- Y₂SiSe in I4₁/amd, tetragonal, (001) surface plane: r2SCAN+rVV10 surface energy σ 0.90 J/m^2
- Li₂SrSiS₄ in I-42m, tetragonal, (110) surface plane: r2SCAN surface energy σ 0.57 J/m^2
- ordered Ba₀.₈₇₅Sr₀.₁₂₅TiO₃ in I4mm, tetragonal, (001) surface plane: r2SCAN+U (remark: may be polar) surface energy σ 1.20 J/m^2
- NaCuS₂ in Cccm, orthorhombic, (201) surface plane: r2SCAN surface energy σ 0.27 J/m^2
- wurtzite CdO in P63mc: HSE06 calculated energy band gap 1.10 eV; vs measured: CdO (Fm-3m): optical gap = 2.5 eV
- NaRaP₃O₉·3H₂O in P-1, triclinic: r2SCAN0 net magnetic moment μ 0.00 μ_B/atom
- Ba₃Hf₂O₇ in I4/mmm, tetragonal: G0W0 from r2SCAN calculated difference between the direct and fundamental G0W0 band gaps without excitonic effects 0.10 eV
- BiMoO₄ in P-1, triclinic: r2SCAN atomic volume 14.2 Å³/atom
- Mg₂NbN₃ in C2/c, monoclinic: AFQMC on cohesion (against r2SCAN) AFQMC correction to the cohesive energy 0.06 eV per atom
- Fe₈Ir in I4/mmm, tetragonal, (301) surface plane: r2SCAN work function φ 4.89 eV
- Fe2Pt in I4/mmm, (101) surface: r2SCAN work function φ 4.26 eV
- BaCuSF in P4/nmm: r2SCAN, quasi-harmonic to first order r²SCAN orientation-averaged coefficient of linear thermal expansion at room temperature 22.9 ppm/K, Grüneisen γ (300 K, r²SCAN) 2.19, r2SCAN thermal pressure coefficient at room temperature 4.47 MPa/K